Calculated properties

substitutional C on an O site near the amorphous Al2O3/amorphous InGaZnO4 interface, 6.9 Å into the a-InGaZnO4 from interface 1 by TASK (remark: one site in one model; a metastable level in HSE06; includes a wider rearrangement of the stack; an unsure charge correction; the same calculation in HSE06 missed its lab check) → (+5/+4) charge transition level above the VBM of amorphous InGaZnO4 1.09 eV
magnesium on the gallium site with added hydrogen near the interface of a-SiO2 on a-InGaZnO4, 2.7 Å into the a-InGaZnO4 from interface 1 by HSE06 hybrid DFT (remark: one site in one model; a metastable level; involves a charge at which the stack's own anions bond to each other; this method missed its lab check) → (+2/+1) charge transition level above the VBM of amorphous InGaZnO4 1.14 eV